FeS (P4/nmm, tetragonal), pressurized to 2 GPa by LDA (remark: doubtful) → DOS within ~0.2 eV of EF 0.534 states/eV per atom, avg. Fermi velocity vF 3.152 10⁵ m/s
S (Pm3̄m, cubic), +1.5% strain applied along the [111] axis by TPSS → DOS within ~0.2 eV of EF 0.476 states/eV per atom, avg. Fermi velocity vF 14.79 10⁵ m/s
NiTe, freestanding sheet, under an in-plane biaxial strain of +3.6% by LDA → DOS within ~0.2 eV of EF 0.941 states/eV per atom
Mg₄PbSi (R3m, rhombohedral), at the lattice parameters of In₄PbSi by PBEsol → DOS within ~0.2 eV of EF 0.460 states/eV per atom
Fe₅Co₄Ni (Cmmm, orthorhombic), under biaxial strain of +2.4% in the (001) plane by PBE → DOS within ~0.2 eV of EF 0.944 states/eV per atom, spin polarisation in the vicinity of the Fermi level -71.08 %, max. atomic spin moment ms 2.768 μB
Co₃AgCuIn (P6̄m2, hexagonal), pressurized to 2.5 GPa by WC → DOS within ~0.2 eV of EF 1.368 states/eV per atom, spin polarisation in the vicinity of the Fermi level -70.40 %, max. atomic spin moment ms 1.577 μB
TiW₂NbSi₄ (Pmm2, orthorhombic) by rVV10 → DOS within ~0.2 eV of EF 0.462 states/eV per atom
TiMoS₄ (Pm, monoclinic), at the lattice parameters of WMoS₄ by optB88-vdW → DOS within ~0.2 eV of EF 0.569 states/eV per atom